Computed values

1. purple gold (AuAl$_{2}$), at 8 GPa: DFT (LDA) density of electronic states g(E) within roughly 0.2 eV on either side of the Fermi level 0.293 states/eV per atom, Fermi-surface average of v$_{F}$ 10.94 10⁵ m/s
2. ZnMn$_{3}$S$_{4}$ in P$\bar{3}$m1, at 1.5 GPa: DFT-PBE largest on-site spin moment 4.090 μB
3. ordered Hf$_{0.5}$Zr$_{0.5}$N in P$\bar{6}$m2: DFT-PBEsol formation enthalpy -1.94 eV per atom
4. HfPt$_{7}$Si$_{8}$ in Pm: DFT-r2SCAN density of electronic states g(E) within roughly 0.4 eV on either side of the Fermi level 0.328 states/eV per atom